r2SCAN predicts that CaTi<sub>4</sub>O<sub>9</sub> [P4/n, tetragonal] (at 300 K) has an intragrain lattice thermal conductivity along a for a grain size of 100 nm of 4.7 W/(m·K), a κ<sub>L</sub> along b in a single 100 nm grain of 4.7 W/(m·K) and a phonon thermal conductivity in the c direction inside one 100 nm grain of 3.2 W/(m·K).

r2SCAN+U gives Sr3Ni2O6 [R-3c] (at 600 K) an intragrain lattice thermal conductivity along a for a grain size of 100 nm of 2.0 W/(m·K), a κ<sub>L</sub> along b in a single 100 nm grain of 2.0 W/(m·K) and a phonon thermal conductivity in the c direction inside one 100 nm grain of 2.5 W/(m·K).